Simulation summary

We ran r2SCAN+U on F8Li2Ni3 (space group No. 12) and found that its mean Li Bader volume is 3.2 Å3, its mean Ni Bader volume is 8.7 Å3 and its mean F Bader volume is 14.0 Å3.